{"formula": "Hf4RhAu", "sg": "P4/mmm", "xc": "HSE06", "computed bandgap [eV]": 0.00}
{"formula": "MgGeO3", "sg": "P2_1/m", "xc": "rev-vdW-DF2", "electron effective mass m* [m0]": 0.37}
{"formula": "ordered Sc0.25Al0.75N", "sg": "R3m", "case": "(0001) in-plane biaxial strain of +0.75%", "xc": "r2SCAN", "atomic volume [A^3/atom]": 11.5}
{"formula": "MnCo", "sg": "Pmma", "case": "at 4 GPa", "xc": "MEAM (force field)", "atomic volume [A^3/atom]": 11.2}